Within PBEsol, AgNiS2 [P63/mmc] is found to have an a-axis lattice constant of 3.321 Å, a c-axis lattice parameter of 14.13 Å, a density ρ of 5.674 g/cm^3 and a nearest-neighbor distance averaged over all atoms of 2.277 Å.
CuSnBi [R-3m] (6 GPa) was studied in r2SCAN, where its a-axis lattice constant equals 4.336 Å, its c-axis lattice parameter equals 24.93 Å, its density ρ equals 9.605 g/cm^3, its nearest-neighbor distance averaged over all atoms equals 2.692 Å, its distance from tin to the closest atom in its first coordination shell equals 2.644 Å and its distance from tin to the furthest atom in its first coordination sphere equals 2.757 Å.